crystal; symmetry; method; result
ScMgCuSe3; No. 11; r²SCAN+SOC; "VB spin splitting 0.00 meV; valence-band linear Rashba/Dresselhaus spin-splitting coefficient 0.00 eV Å; spin-splitting energy ΔE (CB) 0.00 meV; conduction-band spin-splitting coefficient α 0.00 eV Å"
CaGeSeO6; No. 163; r²SCAN+SOC; "VB spin splitting 0.00 meV; valence-band linear Rashba/Dresselhaus spin-splitting coefficient 0.00 eV Å; spin-splitting energy ΔE (CB) 0.00 meV; conduction-band spin-splitting coefficient α 0.00 eV Å"
SrLiCsBr4; No. 11; r²SCAN+SOC; "VB spin splitting 0.00 meV; valence-band linear Rashba/Dresselhaus spin-splitting coefficient 0.00 eV Å; spin-splitting energy ΔE (CB) 0.00 meV; conduction-band spin-splitting coefficient α 0.00 eV Å"
NpNa2N3; No. 12; r²SCAN+SOC; "VB spin splitting 0.00 meV; valence-band linear Rashba/Dresselhaus spin-splitting coefficient 0.00 eV Å; spin-splitting energy ΔE (CB) 0.00 meV; conduction-band spin-splitting coefficient α 0.00 eV Å"
SrLaNpO6; P-31c; r²SCAN+SOC; "VB spin splitting 0.00 meV; valence-band linear Rashba/Dresselhaus spin-splitting coefficient 0.00 eV Å; spin-splitting energy ΔE (CB) 0.00 meV; conduction-band spin-splitting coefficient α 0.00 eV Å"
Cd2AgTlCl8; No. 10; r²SCAN+SOC; "VB spin splitting 0.00 meV; valence-band linear Rashba/Dresselhaus spin-splitting coefficient 0.00 eV Å; spin-splitting energy ΔE (CB) 0.00 meV; conduction-band spin-splitting coefficient α 0.00 eV Å"
Al2HgO4; No. 82; r²SCAN+SOC; "VB spin splitting 60 meV; spin-splitting energy ΔE (CB) 0.00 meV"
CrLa2O6; No. 15; r²SCAN+SOC; "VB spin splitting 0.00 meV; valence-band linear Rashba/Dresselhaus spin-splitting coefficient 0.00 eV Å; spin-splitting energy ΔE (CB) 0.00 meV; conduction-band spin-splitting coefficient α 0.00 eV Å"
CaTl3K3Br8; No. 166; r²SCAN+SOC; "VB spin splitting 0.00 meV; valence-band linear Rashba/Dresselhaus spin-splitting coefficient 0.00 eV Å; spin-splitting energy ΔE (CB) 0.00 meV; conduction-band spin-splitting coefficient α 0.00 eV Å"
TiGeO3; No. 87; r²SCAN+SOC; "VB spin splitting 0.00 meV; valence-band linear Rashba/Dresselhaus spin-splitting coefficient 0.00 eV Å; spin-splitting energy ΔE (CB) 0.00 meV; conduction-band spin-splitting coefficient α 0.00 eV Å"
InCdBr2F; No. 11; r²SCAN+SOC; "VB spin splitting 0.00 meV; valence-band linear Rashba/Dresselhaus spin-splitting coefficient 0.00 eV Å; spin-splitting energy ΔE (CB) 0.00 meV; conduction-band spin-splitting coefficient α 0.00 eV Å"
barium hexafluorozirconate; No. 166; r²SCAN+SOC; "VB spin splitting 0.00 meV; valence-band linear Rashba/Dresselhaus spin-splitting coefficient 0.00 eV Å; spin-splitting energy ΔE (CB) 0.00 meV; conduction-band spin-splitting coefficient α 0.00 eV Å"
HfLiNaO3; No. 15; r²SCAN+SOC; "VB spin splitting 0.00 meV; valence-band linear Rashba/Dresselhaus spin-splitting coefficient 0.00 eV Å; spin-splitting energy ΔE (CB) 0.00 meV; conduction-band spin-splitting coefficient α 0.00 eV Å"
Zr2I5Cl; No. 38; r²SCAN+SOC; "VB spin splitting 0.00 meV; valence-band linear Rashba/Dresselhaus spin-splitting coefficient 0.10 eV Å; spin-splitting energy ΔE (CB) 0.00 meV"
TaCaNa5P4; No. 9; r²SCAN+SOC; "VB spin splitting 3 meV; spin-splitting energy ΔE (CB) 0.00 meV; conduction-band spin-splitting coefficient α 0.06 eV Å"
InBi3O6; No. 148; r²SCAN+SOC; "VB spin splitting 0.00 meV; valence-band linear Rashba/Dresselhaus spin-splitting coefficient 0.00 eV Å; spin-splitting energy ΔE (CB) 0.00 meV; conduction-band spin-splitting coefficient α 0.00 eV Å"
C3H18ClLaNO13P3; No. 9; r²SCAN+SOC; "VB spin splitting 0.00 meV; spin-splitting energy ΔE (CB) 0.00 meV"
Ca7Ge2NbN9; No. 11; r²SCAN+SOC; "VB spin splitting 0.00 meV; valence-band linear Rashba/Dresselhaus spin-splitting coefficient 0.00 eV Å; spin-splitting energy ΔE (CB) 0.00 meV; conduction-band spin-splitting coefficient α 0.00 eV Å"
SnMgF4; No. 36; r²SCAN+SOC; "VB spin splitting 6 meV; spin-splitting energy ΔE (CB) 1 meV"
KNa3Al4Se6; C2/m; r²SCAN+SOC; "VB spin splitting 0.00 meV; valence-band linear Rashba/Dresselhaus spin-splitting coefficient 0.00 eV Å; spin-splitting energy ΔE (CB) 0.00 meV; conduction-band spin-splitting coefficient α 0.00 eV Å"
AgSbOS; No. 57; r²SCAN+SOC; "VB spin splitting 0.00 meV; valence-band linear Rashba/Dresselhaus spin-splitting coefficient 0.00 eV Å; spin-splitting energy ΔE (CB) 0.00 meV; conduction-band spin-splitting coefficient α 0.00 eV Å"
C6H4BrNO2; No. 14; r²SCAN+SOC; "VB spin splitting 0.00 meV; valence-band linear Rashba/Dresselhaus spin-splitting coefficient 0.00 eV Å; spin-splitting energy ΔE (CB) 0.00 meV; conduction-band spin-splitting coefficient α 0.00 eV Å"
PbNa2F4; No. 227; r²SCAN+SOC; "VB spin splitting 0.00 meV; valence-band linear Rashba/Dresselhaus spin-splitting coefficient 0.00 eV Å; spin-splitting energy ΔE (CB) 0.00 meV; conduction-band spin-splitting coefficient α 0.00 eV Å"
Ga2SeS2; No. 9; r²SCAN+SOC; "VB spin splitting 10 meV; valence-band linear Rashba/Dresselhaus spin-splitting coefficient 0.10 eV Å; spin-splitting energy ΔE (CB) 0.00 meV; conduction-band spin-splitting coefficient α 0.08 eV Å"